Calculated properties

1. Zr-substituted perovskite SrTiO3 (1 Zr on Ti sites per 4 formula units), (001)-oriented film under -1% epitaxial strain, P1 symmetry, pseudocubic axes a ≤ b, monodomain at 0 K and fixed strain: DFT (LDA) (remark: the same calculation in r2SCAN+rVV10 missed its lab check; for one orientation of the dopants; the cell is polar, so this may be a frozen ferroelectric's response; omits the quantum motion that keeps real SrTiO3 non-polar) orientationally averaged static dielectric constant 195, out-of-plane static dielectric constant 46.2, zero-frequency relative permittivity along a 270, static dielectric constant along b 270, static permittivity εc 46.2
2. 4-formula-unit SrTiO3 perovskite supercell with 1 La substituted for Sr and 1 Al for Ti, lowest arrangement found, (001) film clamped to the lattice of SrRuO3, space group P1, pseudocubic axes a ≤ b, single domain at 0 K and fixed strain: DFT (LDA) (remark: the same calculation in r2SCAN+rVV10 missed its lab check; for one orientation of the dopants; the cell is polar, so this may be a frozen ferroelectric's response; omits the quantum motion that keeps real SrTiO3 non-polar) orientationally averaged static dielectric constant 130, out-of-plane static dielectric constant 53.0, zero-frequency relative permittivity along a 161, static dielectric constant along b 176, static permittivity εc 53.0
3. P42/nmc ZrO2 containing 12.5 cation% Gd, 6.25 cation% Ge and compensating vacancies on 3.12% of O sites, fully relaxed, single Zr26Gd4Ge2O62 SQS: DFT (r2SCAN) (remark: the same calculation in r2SCAN+rVV10 missed its lab check; the tetragonal cell is distorted, and is tetragonal only on average) average low-frequency dielectric constant at constant strain 32.7, smallest principal value of εr^S (static) 27.2, intermediate principal low-frequency dielectric constant at constant strain, ionic plus electronic 32.9, largest principal static relative permittivity ε^S 38.0
4. polar orthorhombic HfO2 (space group 29) with cation-site Be at 3.12% and compensating O vacancies on 1.56% of the O sublattice, (001) film, +2% biaxial strain, one Hf31BeO63 SQS: DFT-PBEsol (remark: not checked against measurements) average low-frequency dielectric constant at constant strain 25.0, static dielectric constant perpendicular to the film plane at constant strain 25.3, tr(ε∞)/3 5.03, ε11^S (static, a = long axis) 21.2, clamped static relative permittivity along b 28.5, static dielectric tensor component ε33 at fixed strain, with 3 along the polar axis c 25.3
5. P42/nmc Hf0.5Zr0.5O2 containing 6.25 cation% Gd, 6.25 cation% Ga and compensating vacancies on 3.12% of O sites, fully relaxed, single Hf14Zr14Gd2Ga2O62 SQS: r2SCAN+rVV10 (remark: this method missed its lab check) average low-frequency dielectric constant at constant strain 30.5, smallest principal value of εr^S (static) 27.6, intermediate principal low-frequency dielectric constant at constant strain, ionic plus electronic 28.5, largest principal static relative permittivity ε^S 35.3
6. Al/Ta co-substituted rutile TiO2 (1 Al and 1 Ta per 8 f.u., each replacing one Ti), lowest-energy configuration found, (110) film under -2% biaxial strain, space group Cm, ideal rutile axes with a ≤ b, single domain at 0 K and constant strain: r2SCAN+rVV10 with PBEsol's Born charges and ε∞ (remark: this method missed its lab check; for one orientation of the dopants; the cell is polar, so this may be a frozen ferroelectric's response; undoped rutile TiO2 comes out much too soft) orientationally averaged static dielectric constant 64.1, out-of-plane static dielectric constant 102, zero-frequency relative permittivity along a 69.4, static dielectric constant along b 69.4, static permittivity εc 53.5
7. polar orthorhombic (Pca21) HfO2 with C on 6.25% of the cation sites, fully relaxed, single Hf30C2O64 SQS: DFT-PBEsol average low-frequency dielectric constant at constant strain 21.0, ε11^S (static, a = long axis) 19.1, clamped static relative permittivity along b 21.6, static dielectric tensor component ε33 at fixed strain, with 3 along the polar axis c 22.3
8. ZrO2 in the tetragonal P42/nmc structure with Cr replacing 12.5% of the cations, charge-balanced by vacancies on 3.12% of the O sites, fully relaxed, single Zr28Cr4O62 SQS: DFT-PBEsol (remark: the same calculation in r2SCAN+rVV10 missed its lab check; the tetragonal cell is distorted, and is tetragonal only on average) average low-frequency dielectric constant at constant strain 34.9, smallest principal value of εr^S (static) 24.1, intermediate principal low-frequency dielectric constant at constant strain, ionic plus electronic 28.9, largest principal static relative permittivity ε^S 51.6
9. anatase polymorph of TiO2 with 1 O-site vacancy and substitution of 1 Ti by Zn per 8 formula units, T = 0 K, single domain, strain fixed at the zero-stress geometry, most favorable configuration found, SG Cm, ideal anatase cell axes, a ≤ b: r2SCAN+rVV10 with PBEsol's Born charges and ε∞ (remark: this method missed its lab check; the cell is polar, so this may be a frozen ferroelectric's response) orientationally averaged static dielectric constant 37.6, zero-frequency relative permittivity along a 37.3, static dielectric constant along b 52.1, static permittivity εc 23.5
10. polar orthorhombic (Pca21) HfO2 with Al on 6.25% of the cation sites and compensating vacancies on 1.56% of the O sites, (001) film at -2% biaxial strain, one quasi-random Hf30Al2O63 cell: DFT (r2SCAN) (remark: not checked against measurements) average low-frequency dielectric constant at constant strain 22.1, static dielectric constant perpendicular to the film plane at constant strain 26.0, tr(ε∞)/3 4.63, ε11^S (static, a = long axis) 18.8, clamped static relative permittivity along b 21.6, static dielectric tensor component ε33 at fixed strain, with 3 along the polar axis c 26.0
11. polar orthorhombic HfO2 (space group 29) with cation-site Sr at 6.25% and compensating O vacancies on 3.12% of the O sublattice, (001) film, 0% biaxial strain, one Hf30Sr2O62 SQS: r2SCAN+rVV10 (remark: not checked against measurements) average low-frequency dielectric constant at constant strain 21.2, static dielectric constant perpendicular to the film plane at constant strain 22.5, tr(ε∞)/3 4.62, ε11^S (static, a = long axis) 19.5, clamped static relative permittivity along b 21.6, static dielectric tensor component ε33 at fixed strain, with 3 along the polar axis c 22.5
12. monoclinic (P21/c) Hf0.5Zr0.5O2 with Ge on 3.12% of the cation sites and Ti on 3.12% of the cation sites, stress-free, one quasi-random Hf15Zr15GeTiO64 cell: hybrid DFT (HSE06) average low-frequency dielectric constant at constant strain 19.2, smallest principal value of εr^S (static) 16.1, intermediate principal low-frequency dielectric constant at constant strain, ionic plus electronic 19.3, largest principal static relative permittivity ε^S 22.1
13. polar orthorhombic (Pca21) HfO2 with La on 6.25% of the cation sites and Nb on 6.25% of the cation sites, (001) film, +2% biaxial strain, one Hf28La2Nb2O64 SQS: DFT (LDA) (remark: not checked against measurements) average low-frequency dielectric constant at constant strain 25.9, static dielectric constant perpendicular to the film plane at constant strain 25.2, tr(ε∞)/3 5.28, ε11^S (static, a = long axis) 22.3, clamped static relative permittivity along b 30.1, static dielectric tensor component ε33 at fixed strain, with 3 along the polar axis c 25.2
14. monoclinic (P21/c) HfO2 with uncompensated vacancies on 4.69% of the O sites, stress-free, Hf32O61 cell: DFT-PBEsol (remark: not checked against measurements) average low-frequency dielectric constant at constant strain 18.7, tr(ε∞)/3 5.69, smallest principal value of εr^S (static) 15.2, intermediate principal low-frequency dielectric constant at constant strain, ionic plus electronic 19.4, largest principal static relative permittivity ε^S 21.6
15. m-phase HfO2 with P21/c symmetry, polar-phase (111) in-plane lattice, ε∥ = +2%, this phase in its lowest-energy epitaxial orientation: DFT (r2SCAN) (remark: not checked against measurements) average low-frequency dielectric constant at constant strain 18.7, out-of-plane static permittivity at fixed strain, long axis about 55° and twofold axis about 55° from the film normal, with the normal inside the obtuse monoclinic angle 19.6, tr(ε∞)/3 4.69, smallest principal value of εr^S (static) 15.3, intermediate principal low-frequency dielectric constant at constant strain, ionic plus electronic 20.0, largest principal static relative permittivity ε^S 20.8
16. Hf0.5Zr0.5O2 in the tetragonal P42/nmc structure with Sc replacing 6.25% of the cations, charge-balanced by vacancies on 1.56% of the O sites, εxx = εyy = -1% referred to the polar phase's (001) plane, this phase's own lowest-energy orientation, one SQS realization, Hf15Zr15Sc2O63: DFT-PBEsol (remark: the same calculation in r2SCAN+rVV10 missed its lab check) average low-frequency dielectric constant at constant strain 51.9, static ε^S33 in the film frame, with the fourfold axis in the film plane 69.8, smallest principal value of εr^S (static) 20.1, intermediate principal low-frequency dielectric constant at constant strain, ionic plus electronic 63.3, largest principal static relative permittivity ε^S 72.3
17. HfO2 in the tetragonal P42/nmc phase with 12.5% titanium substitution on the cation sublattice, εxx = εyy = -2% referred to the polar phase's (001) plane, this phase's own lowest-energy orientation, one SQS realization, Hf28Ti4O64: DFT-PBEsol (remark: the same calculation in r2SCAN+rVV10 missed its lab check; the tetragonal cell is distorted, and is tetragonal only on average) average low-frequency dielectric constant at constant strain 30.4, static εr normal to the film (constant strain, C4 axis along the film normal) 20.0, smallest principal value of εr^S (static) 19.8, intermediate principal low-frequency dielectric constant at constant strain, ionic plus electronic 33.7, largest principal static relative permittivity ε^S 37.8
18. monoclinic Hf0.25Zr0.75O2 (P21/c) missing 3.12% of its O atoms, with the resulting vacancies uncompensated, fully relaxed, single Zr24Hf8O62 SQS: DFT (r2SCAN) (remark: not checked against measurements) average low-frequency dielectric constant at constant strain 19.7, tr(ε∞)/3 5.34, smallest principal value of εr^S (static) 16.1, intermediate principal low-frequency dielectric constant at constant strain, ionic plus electronic 20.6, largest principal static relative permittivity ε^S 22.3
19. polar orthorhombic Hf0.25Zr0.75O2 (space group 29) with cation-site Y at 12.5% and compensating O vacancies on 3.12% of the O sublattice, fully relaxed, single Zr21Hf7Y4O62 SQS: r2SCAN+rVV10 (remark: a more distorted form of the stress-free polar phase is lower) average low-frequency dielectric constant at constant strain 25.2, ε11^S (static, a = long axis) 21.6, clamped static relative permittivity along b 24.3, static dielectric tensor component ε33 at fixed strain, with 3 along the polar axis c 29.9
20. polar orthorhombic (Pca21) HfO2 with Ti on 25% of the cation sites, fully relaxed, single Hf24Ti8O64 SQS: DFT (LDA) average low-frequency dielectric constant at constant strain 28.3, ε11^S (static, a = long axis) 25.7, clamped static relative permittivity along b 32.6, static dielectric tensor component ε33 at fixed strain, with 3 along the polar axis c 26.7
21. P42/nmc HfO2 containing 6.25 cation% Al, 6.25 cation% Sc and compensating vacancies on 3.12% of O sites, fully relaxed, single Hf28Al2Sc2O62 SQS: DFT (r2SCAN) (remark: the same calculation in r2SCAN+rVV10 missed its lab check; the tetragonal cell is distorted, and is tetragonal only on average) average low-frequency dielectric constant at constant strain 26.5, smallest principal value of εr^S (static) 21.5, intermediate principal low-frequency dielectric constant at constant strain, ionic plus electronic 27.0, largest principal static relative permittivity ε^S 31.0
22. Zr-substituted perovskite SrTiO3 (2 Zr on Ti sites per 8 formula units), one quasi-random cell, stress-free, space group Cc, pseudocubic axes a ≤ b ≤ c, single domain at 0 K and fixed strain: DFT-PBEsol (remark: the same calculation in r2SCAN+rVV10 missed its lab check; a very soft mode makes the permittivity uncertain along one axis; functionals disagree over twofold along one direction; the cell is polar, so this may be a frozen ferroelectric's response; omits the quantum motion that keeps real SrTiO3 non-polar) orientationally averaged static dielectric constant 116, zero-frequency relative permittivity along a 149, static dielectric constant along b 149, static permittivity εc 49.4
23. tetragonal (P42/nmc) phase of HfO2 with cation-site Al on 12.5% of cation sites and anion-site F on 6.25% of anion sites, fully relaxed, single Hf28Al4O60F4 SQS: hybrid DFT (HSE06) (remark: the same calculation in r2SCAN+rVV10 missed its lab check; the tetragonal cell is distorted, and is tetragonal only on average; the cell is held, and may deform if free; functionals disagree widely) average low-frequency dielectric constant at constant strain 27.7, smallest principal value of εr^S (static) 17.9, intermediate principal low-frequency dielectric constant at constant strain, ionic plus electronic 30.1, largest principal static relative permittivity ε^S 35.1
24. O-deficient, Sr-doped monoclinic ZrO2 (P21/c), 3.12% of cation sites holding Sr and 1.56% of O sites empty for charge neutrality, fully relaxed, single Zr31SrO63 SQS: r2SCAN+rVV10 average low-frequency dielectric constant at constant strain 19.9, smallest principal value of εr^S (static) 16.4, intermediate principal low-frequency dielectric constant at constant strain, ionic plus electronic 21.0, largest principal static relative permittivity ε^S 22.2